Simulation summary

ordered PbS0.5Se0.5 (#227); GGA-PBE (remark: doubtful: it includes the strain energy of another functional's geometry); enthalpy of formation -0.54 eV atom⁻¹
ordered SnS0.5Se1.5 (#164); PBE+D3(BJ); enthalpy of formation -0.20 eV atom⁻¹
SnHf3Se2Te6 (#156); PET-MAD-S 1.6 (machine-learned potential) (remark: doubtful: it includes the strain energy of another functional's geometry); enthalpy of formation -0.68 eV atom⁻¹
HfSe2 (P63/mmc); rev-vdW-DF2; enthalpy of formation -1.20 eV atom⁻¹
CuTe (P63/mmc); optB86b-vdW (remark: doubtful: it includes the strain energy of another functional's geometry); enthalpy of formation 0.03 eV atom⁻¹; vs measured: CuTe (Pmmn): formation enthalpy -6 kcal/mol (298 K)
zinc metagermanate (#15); MACE-MPA-0 (machine-learned potential); enthalpy of formation -1.71 eV atom⁻¹
In2BP2As (#44); GGA-PBE; enthalpy of formation -0.09 eV atom⁻¹
BaSrScTaO6 (#129); GGA-PBE (remark: doubtful: it includes the strain energy of another functional's geometry); enthalpy of formation -3.18 eV atom⁻¹
magnesium tin nitride (#160); PET-OMAD-S+D3(BJ) (machine-learned potential); enthalpy of formation -0.43 eV atom⁻¹
InGa3TeSe3 (P3m1); PET-OMat-S+D3(BJ) (machine-learned potential); enthalpy of formation -0.43 eV atom⁻¹
GeSSe (#12); PBE+D3(BJ); enthalpy of formation -0.24 eV atom⁻¹
TlPI4 (#65); GGA-PBE (remark: doubtful: it includes the strain energy of another functional's geometry); enthalpy of formation -0.27 eV atom⁻¹